Calculated properties

r²SCAN run on B-Ta₂O₅, Ga_{Ta} center, 8.33% Ga finished: total spin magnetic moment of the cell = 2 μB, maximum site-projected spin moment = 0.775 μB
r²SCAN run on alpha-SrSiO3 (space group C2/c), Au substituting for Si (site 2 of 2), 1 in 6 finished: total spin magnetic moment of the cell = 1 μB, maximum site-projected spin moment = 0.335 μB
PBEsol run on GaAlSe₃, Ge_{Ga} center in a sheet, 1 in 6 finished: total spin magnetic moment of the cell = 1 μB, maximum site-projected spin moment = 0.133 μB
r²SCAN run on zinc-blende HgTe, Rh_{Hg} center, 1 in 16 (remark: doubtful) finished: total spin magnetic moment of the cell = 1 μB, maximum site-projected spin moment = 0.566 μB